* BaSeI (space group Immm): DFT (r2SCAN) calculated band gap 2.44 eV
* SnSi5P8 (space group Pm, monoclinic): r2SCAN+SOC (remark: doubtful: the cells may differ in a second way, such as a distortion that only some of them made, so their differences needn't come from the stated change) energy of formation -0.08 eV/atom
* NbCu (space group P2/m, monoclinic): hybrid DFT (HSE06) calculated band gap 0.00 eV
* Y3PdAg2 (space group C2/m, monoclinic): r2SCAN+rVV10 density of states within about 0.4 eV of the Fermi level 0.639 states/eV per atom
* Cu3WAs2 (space group P-4m2, tetragonal), constrained to the CrCu3As2 lattice: DFT (PBEsol) (remark: without LO-TO splitting) top optical phonon 294 cm-1
* Ag2SiSe3 (space group Cmc21): DFT (PBEsol) (remark: doubtful) mean electronic relative permittivity 9.636, long-wavelength refractive index (mean over directions) 3.104
* W3In (space group Pm-3n, cubic): HSE12s Poisson's ratio (Hill average) 0.300, longitudinal speed of sound in a polycrystal 5.052 km/s, transverse speed of sound in a polycrystal 2.699 km/s, elastic Debye temperature 352.8 K
* Nb3Ru (space group Fm-3m, cubic), at 5 gigapascals: HISS lowest optical phonon at the zone centre (negative if imaginary) 211.9 cm⁻¹
* MgLu2HfO6 (space group R-3, rhombohedral), constrained to the MgLa2HfO6 lattice: HISS calculated smallest direct gap 6.175 eV
* K2PI5 (space group I4mm): r2SCAN+D3(BJ) energy of formation -1.06 eV/atom
* ScP2 (space group P6/mmm, hexagonal): DFT (LDA) density of states within about 0.2 eV of the Fermi level 0.487 states/eV per atom, mean Fermi velocity 7.957 10⁵ m/s
* Sr6SiGeO2 (space group Imm2, orthorhombic), at 1 gigapascals: hybrid DFT (HSE06) volume 25.2 Å³/atom